Calculated properties

According to SOGGA, NiIn<sub>4</sub> (No. 221) has a wavenumber of the lowest-lying optical phonon at the Brillouin zone centre (negative if imaginary) of 40.69 cm-1.
At the PBEsol level, LaScTe (P4/nmm) shows a c-axis resistivity–mean free path product of 30.60 10⁻¹⁶ Ω m², a ν<sub>VRH</sub> of 0.298, an aggregate compressional wave velocity V<sub>P</sub> of 4.175 km s⁻¹, a v<sub>t</sub> (polycrystal) of 2.240 km s⁻¹ and a Θ<sub>D</sub> (elastic) of 248.5 K.
At the HSE06 level, PtNi<sub>5</sub> (No. 187) ((0001)-plane biaxial strain: +1.5%, cell clamped out of plane) shows a net magnetic moment μ of 0.98 μ_B/atom.
At the r²SCAN level, ZrTiNb<sub>2</sub>N<sub>2</sub> (No. 6) shows an average distance from the Nb site to its 3 nearest neighbors of 2.183 Å.